Calculated properties

tetragonal SrMg9Au2 intermetallic [No. 141] / DFT (r2SCAN) / absorption cross section per unit volume of a small sphere in water from 400 to 700 nm: 15 μm²/μm³ / absorption cross section per unit volume of a small sphere in water from 700 to 1350 nm: 2.9 μm²/μm³
monoclinic lead plutonium chloride (PbPu2Cl8) [No. 12] / r2SCAN+rVV10 / energy above hull (E_hull): 86 meV/atom / energy of cohesion: 4.05 eV per atom / density: 4.86 g/cm3 / formation energy E_f calculated with spin–orbit coupling (SOC): -2.095 eV per atom
orthorhombic Ti6Mn5Pt intermetallic [No. 71] / DFT (r2SCAN) / computed energy band gap: 0.00 eV
tetragonal strontium rhodium nitride (Sr2RhN2) [No. 139] / DFT (r2SCAN) / spontaneous magnetization: 0.13 T / spin polarization P at the Fermi energy: 91 %
hexagonal Ti3MnRh2Ga3 intermetallic [No. 189] / DFT (r2SCAN) / second-order elastic constant C11: 307 GPa / second-order elastic constant C12: 138 GPa / second-order elastic constant C13: 105 GPa / second-order elastic constant C33: 251 GPa / second-order elastic constant C44: 56.5 GPa
tetragonal barium silver indium oxide (Ba2AgInO4) [No. 123] / DFT (r2SCAN) / average QTAIM atomic volume of Ag: 30.6 Å3 / average QTAIM atomic volume of Ba: 25.5 Å3 / average QTAIM atomic volume of In: 10.8 Å3 / average QTAIM atomic volume of O: 14.1 Å3
orthorhombic zirconium nickel silicide (Zr2NiSi3) [No. 69] / DFT (r2SCAN) / DOS at EF: 0.17 per eV per atom
monoclinic thallium lead zirconium selenide (Tl2PbZrSe4) [No. 15] / r2SCAN+rVV10 / number of 6s electrons per thallium atom in filled states: 1.9 / occupied Tl 6s band centre relative to the VBM: -5.05 eV / number of 6p electrons per thallium atom in filled states: 1.0 / number of 6s electrons per lead atom in filled states: 1.9 / occupied Pb 6s band centre relative to the VBM: -7.61 eV / number of 6p electrons per lead atom in filled states: 1.6
monoclinic Sc4AsTeSe2 [No. 10] / DFT (r2SCAN) / number of 3d electrons per scandium atom in filled states: 1.9 / centre of gravity of the occupied Sc 3d states with respect to the Fermi energy: -3.08 eV / number of 4s electrons per arsenic atom in filled states: 1.6 / centre of gravity of the occupied As 4s states with respect to the Fermi energy: -11.69 eV / number of 4p electrons per arsenic atom in filled states: 4.1 / centre of gravity of the occupied As 4p states with respect to the Fermi energy: -3.53 eV
hexagonal niobium manganese silicide (Nb2Mn3Si) [No. 194] / DFT (r2SCAN) / interband part of Im ε(ω) at a photon energy of 3 eV: 18 / interband part of Im ε(ω) at a photon energy of 5 eV: 11
orthorhombic scandium hafnium phosphide (Sc2HfP) [No. 63] / DFT (r2SCAN) / nearest-neighbour bond length d(Hf–P): 2.69 angstrom / nearest-neighbour bond length d(Sc–P): 2.69 angstrom
triclinic C24H30Cd2N2O10 [No. 2] / r2SCAN+rVV10 shifted to the HSE06 gap / E_onset (direct absorption, α = 1/μm): 5.38 eV / computed optical absorption onset relative to Eg: 0.04 eV / E_onset (direct absorption, α = 10/μm): 5.60 eV / linear absorption coefficient (direct transitions, 589 nm): 0.00 per μm / theoretical maximum power conversion efficiency of a 0.5 μm thick solar cell from direct absorption: 0.0 %
monoclinic Mg2ZnGa3 intermetallic [No. 8] / DFT (r2SCAN) / average QTAIM atomic volume of Mg: 7.1 Å3 / average QTAIM atomic volume of Zn: 19.4 Å3 / average QTAIM atomic volume of Ga: 25.2 Å3
orthorhombic Gd2(CN2)NCl [No. 65] / DFT (r2SCAN) / effective hole mass along the crystallographic c axis: 0.67 m_e / mh* along b: 3.1 m_e / hole eff. mass (a direction): 4.5 m_e
orthorhombic Ni2SnBi intermetallic [No. 59] / DFT (r2SCAN) / shear modulus of elasticity: 51.0 GPa / Young's modulus (Y): 133 GPa / Poisson ratio (ν): 0.30 / density: 10.2 g/cm3 / K: 113 GPa / elastic anisotropy index Aᵁ: 0.30
cubic barium iron tin oxide (Ba2FeSnO6) [No. 225], Mössbauer hyperfine parameters of 119Sn / DFT (r2SCAN) / isomer shift at Sn nuclei (CaSnO3 or SnO2 standard): 0.24 mm/s / quadrupolar splitting for Sn: 0.00 mm/s
monoclinic Ni3SiB [No. 12] / DFT (r2SCAN) / second-order elastic constant C46: 28.7 GPa
NaPTeO5 [P-1] / DFT (r2SCAN) / number of 3p electrons per phosphorus atom in filled states: 1.1 / occupied P 3p band centre relative to the VBM: -5.16 eV / number of 5s electrons per tellurium atom in filled states: 1.5 / occupied Te 5s band centre relative to the VBM: -8.39 eV / number of 5p electrons per tellurium atom in filled states: 1.8 / occupied Te 5p band centre relative to the VBM: -4.76 eV
SrPb3 [Pm-3m] / DFT (r2SCAN) / DOS at EF with SOC: 0.42 per eV per atom
tetragonal Co3Ni intermetallic [No. 123] / DFT (r2SCAN) / average Bader charge of Co: 0.05 e / average Bader charge of Ni: -0.15 e
rhombohedral manganese gallium chromium telluride (MnGaCr2Te6) [No. 146] / r2SCAN+rVV10 / manganese 3d density of states at the Fermi energy per eV per manganese atom: 0.20 / gallium 4s density of states at the Fermi energy per eV per gallium atom: 0.019 / gallium 4p density of states at the Fermi energy per eV per gallium atom: 0.051 / chromium 3d density of states at the Fermi energy per eV per chromium atom: 0.21 / tellurium 5s density of states at the Fermi energy per eV per tellurium atom: 0.014 / tellurium 5p density of states at the Fermi energy per eV per tellurium atom: 0.23
monoclinic SrSn(AsO4)2 [No. 12] / DFT (r2SCAN) / E_form: -1.90 eV per atom
YHf2Co2 [I4/mmm] / DFT (r2SCAN) / ħω_p (intraband, unscreened): 3.67 eV / lowest unscreened intraband plasma energy over electric-field directions: 3.50 eV / energy of the lowest plasmon mode: 12.27 eV / αs (opaque sample): 46 % / visible light transmission (VLT) through a 10 nm film: 19 % / bandwidth of hyperbolic dispersion: 0.00 eV
triclinic Ni3(P2O7)2 [No. 1] / r2SCAN+U / magnetic moment per atom: 0.00 Bohr magnetons per atom
Ca2Ir2Al [C2/c] / DFT (r2SCAN) / ħω_p (intraband, unscreened): 2.74 eV / lowest unscreened intraband plasma energy over electric-field directions: 2.49 eV / energy of the lowest plasmon mode: 11.42 eV / αs (opaque sample): 51 % / visible light transmission (VLT) through a 10 nm film: 31 % / bandwidth of hyperbolic dispersion: 0.00 eV
monoclinic chromium rhenium oxide (CrReO4) [No. 12] / r2SCAN+U / interband transition threshold: 0.31 eV / αs (opaque sample): 70 % / visible light transmission (VLT) through a 10 nm film: 53 % / bandwidth of hyperbolic dispersion: 0.00 eV / avg. Im ε_inter for λ from 800 to 2500 nm: 5.3
orthorhombic sodium mercury telluride (Na2HgTe2) [No. 72] / r2SCAN+rVV10 shifted to the HSE06 gap / computed optical absorption onset relative to Eg: 0.55 eV / E_onset (direct absorption, α = 10/μm): 2.17 eV / linear absorption coefficient (direct transitions, 589 nm): 8.1 per μm / theoretical maximum power conversion efficiency of a 0.5 μm thick solar cell from direct absorption: 17.6 %
BiCr2TiO8 [Cmmm] / r2SCAN+U (remark: metallic, and in good metals electrons carry most of the heat) / K/μ: 2.10 / vl: 7.37 km s⁻¹ / sound velocity vT (shear mode): 3.98 km s⁻¹ / average elastic wave velocity vm: 4.44 km s⁻¹ / Debye temperature: 597 K / glass limit of κ_lat: 1.7 W m-1 K-1
trigonal cesium thallium rhodium fluoride (CsTlRhF6) [No. 149] / DFT (r2SCAN) / nearest-neighbour bond length d(Rh–F): 1.93 angstrom / nearest-neighbour bond length d(Tl–F): 2.61 angstrom / nearest-neighbour bond length d(Cs–F): 3.01 angstrom
tetragonal barium samarium manganese oxide (Ba5Sm8Mn4O21) [No. 87] / r2SCAN+U / second-order elastic constant C11: 200 GPa / second-order elastic constant C12: 75.3 GPa / second-order elastic constant C13: 69.6 GPa / second-order elastic constant C33: 253 GPa / second-order elastic constant C44: 46.0 GPa / second-order elastic constant C66: 53.7 GPa
monoclinic calcium tantalum niobium nitride (Ca2TaNbN4) [No. 10] / DFT (r2SCAN) / 450 nm reflectance: 31 % / 550 nm reflectance: 29 % / 633 nm reflectance: 17 % / 650 nm reflectance: 18 %
tetragonal Sc2CuAl9 intermetallic [No. 123] / DFT (r2SCAN) / real part of the dielectric constant at a wavelength of 633 nm: -13 / ε2 at 633 nm: 38